DFT results

Calculations on the (0001) surface of ThNi₅ (P6/mmm) with DFT (r2SCAN) yield a specific surface energy of 2.16 J/m2.
Calculations on LaWB₄ (Pbam) with DFT (r2SCAN) yield a total magnetic moment per atom of 0.00 Bohr magnetons per atom.
Calculations on Hg₄Hf₅N₄ (R-3m) with DFT (r2SCAN) yield a ρ_calc of 13.70 g/cm^3, an energy relative to competing phases of 177 meV/atom, a cohesive energy of 5.10 eV atom⁻¹ and a DOS at EF of 0.28 per eV per atom.
Calculations on the (011) surface of HgCdTa₂O₇ (Imma) with DFT (r2SCAN) yield a specific surface energy of 1.23 J/m2.
With r2SCAN+rVV10, we obtain for K₄MgCl₆ (R-3c) a B0 of 22 GPa.
With r2SCAN+rVV10, we obtain for the (111) surface of AgAu₂NbTe₄ (P-42m) (remark: may be polar) a specific surface energy of 0.58 J/m2.
Calculations on the (011) surface of Zr₃Ti₂Si₃ (Fmm2) with DFT (r2SCAN) yield a specific surface energy of 1.99 J/m2.
With rev-vdW-DF2, we obtain for Ga₈SbBr₈Cl₇ (P2) a heat of formation of -0.81 eV atom⁻¹.
With DFT (r2SCAN), we obtain for Mg2Sc2Zr6C3N7 (Pmmm) a total magnetic moment per atom of 0.00 Bohr magnetons per atom.
With DFT (r2SCAN), we obtain for ordered Ba₀.₅Sr₀.₅Ca₂Ru₄Si₄ (P-42m) a Wulff shape elongation of 1.03, a Wulff shape flatness of 1, a weighted surface energy γ̄ (Wulff shape) of 1.45 J/m2, a formation energy of a 5 nm nanoparticle of -0.432 eV atom⁻¹ and a sphericity Ψ of the equilibrium particle shape of 0.97.
Calculations on half-Heusler MnNiSb (F-43m) with DFT (r2SCAN) yield a total magnetic moment per atom of 1.35 Bohr magnetons per atom. Measurements on it find a saturation moment per atom of 1.28 μB (C1b).
With DFT (r2SCAN), we obtain for the (310) surface of Zr2Se (Pnnm) a specific surface energy of 1.36 J/m2.
Calculations on Gd8Ti7O24 (P-1) with DFT (r2SCAN) yield a largest atomic magnetic moment of 6.83 μB and a magnetization of 1.30 T.
Calculations on a neutral oxygen-site vacancy (V_{O}) in Mg₂TiO₄ (dimagnesium titanate) (Pnma) (O-rich chemical potentials) with DFT (r2SCAN) yield a formation enthalpy of 6.49 eV.
With DFT (r2SCAN), we obtain for the (106) surface of LaTi3TaN5 (Pmmn) an E_vac − EF of 2.89 eV.
Calculations on Cd₂PI (Pna2₁) with DFT (r2SCAN) yield a theoretical Eg^dir of 1.66 eV and a bandgap calculated with spin–orbit coupling (SOC) of 1.59 eV.
With DFT (r2SCAN), we obtain for the (111) surface of Zr3Al (Pm-3m) an E_vac − EF of 4.11 eV.
Calculations on KTi₄GeO₂Te₂ (P4/mmm) (compare: mixture) with DFT (PBEsol) yield a volume calculated with the PBEsol functional of 19.11 Å3/atom and a PBEsol formation enthalpy ΔHf at 0 K of -1.559 eV atom⁻¹.
With DFT (r2SCAN), we obtain for CuSc₁₂Ti₁₂N₂₀ (Pm) (spin-paired calculation) an average volume per atom of 11.3 Å3/atom.
With DFT (r2SCAN), we obtain for Zr32O9N27 (P31m) a heat of formation of -2.17 eV atom⁻¹.
With DFT (r2SCAN), we obtain for Sc6Nb12C17 (P-31m) a ρ_calc of 6.29 g/cm^3, an energy relative to competing phases of 73 meV/atom, a cohesive energy of 7.27 eV atom⁻¹ and a DOS at EF of 0.28 per eV per atom.
Calculations on KBiO₃ (potassium bismuthate) (R-3c) with DFT (r2SCAN) yield a heat of formation of -1.29 eV atom⁻¹.
With DFT (r2SCAN), we obtain for Ti₄₇VCoGe₄₇ (Pm) an average volume per atom of 15.9 Å3/atom.
With r2SCAN+rVV10, with faces that a learned potential relaxed and DFT didn't, we obtain for La5Bi3 (P63/mcm) (face: (0 0 1)) a formation energy of a 5 nm nanoparticle from MLIP-relaxed slabs (no DFT relaxation) of -0.758 eV atom⁻¹.